Computed values

Task: estimate the PBEsol result for a substitutional Mg impurity at the In site (MgIn) in zincblende InAs in F-43m (defect charge of -1) (remark: the host's gap nearly or wholly closes in this functional).
Answer: Mg–As stretching force constant for the 4 nearest As neighbors 4.0 eV/Å²